{"formula": "amorphous InGaZnO4 with a low mass density of 4.75 g cm⁻³", "case": "In atom (bonded to 4 O; to 5 O without the defect; 2.45 Å from the defect) at an O vacancy (charge 0; the missing O was bonded to 2 In and 1 Ga; nearest metals Ga at 1.6 Å, In at 1.8 Å, In at 2.4 Å, Ga at 3.4 Å and In at 3.6 Å)", "xc": "r²SCAN", "remark": "not checked against measurements; a learned potential made the glass; with the core hole its sign may differ", "initial-state In 1s binding-energy shift (relative to its element's mean in the defect-free film) [eV]": 0.48, "initial-state In 1s binding-energy shift (relative to the same atom without the defect) [eV]": 0.47}